DFT results

| compound | case | theory | remark | core-level N 1s binding energy (from the vacuum level of the adsorbate-free surface, calibrated to one measured line) [eV] |
|---|---|---|---|---|
| amorphous InGaZnO<sub>4</sub> with 6.9 OH groups/nm² | N atom (in C6H18N3Ti; bonded to 2 C and Ti, and to Ga of the surface) of the adsorbed product of the step O-H* + Ti(NMe2)4 → O-Ti(NMe2)3* + HNMe2, adsorbed at an areal density of 0.86/nm² | HSE06 ΔSCF on r2SCAN+rVV10 geometries | its lab check passed, but had no case like this; one small patch, and a learned potential made the glass; the surface is metastable, as it has a lower form; the product may have lower forms | 403.51 |